When Ru_Fe in intermetallic FeMnAl2 (space group P4/mmm, tetragonal) (on 1 of 8 sublattice sites) is calculated with PBEsol, the energy of substitution is -0.43 eV. When Bi_Pt in Cr3Si-type Mo3Pt (on 1 of 8 sublattice sites) is calculated with r2SCAN (remark: doubtful), the energy of substitution is 2.17 eV. We ran r2SCAN on Sb_Sn (site 1 of 8) in intermetallic AuCuSn2 (space group P3m1, trigonal) (on 1 of 24 sublattice sites) and found that its energy of substitution is 0.20 eV. We ran PET-OMat-S+D3(BJ) (machine-learned potential) on Lu_In in beta-InSe (on 1 of 16 sublattice sites) and found that its energy of substitution is -1.39 eV. When Zn_Pt in intermetallic Ir2Pt (space group Cmcm, orthorhombic) (on 1 of 12 sublattice sites) is calculated with MS1 (remark: doubtful: it includes the strain energy of another functional's geometry), the energy of substitution is -0.42 eV. When In_Zn in intermetallic Zr2AuZn (space group I4/mmm, tetragonal) (on 1 of 8 sublattice sites) is calculated with PBEsol, the energy of substitution is -0.22 eV. When B substituting for C in SnC2O4 (space group C2/c) (1 in 12) is calculated with r2SCAN (remark: doubtful: it includes the strain energy of another functional's geometry), the energy of substitution is -0.71 eV. We ran HSE06 on Ca substituting for Hf in HfO2 (space group Pca21) (1 in 8) (remark: doubtful) and found that its energy of substitution is 7.22 eV.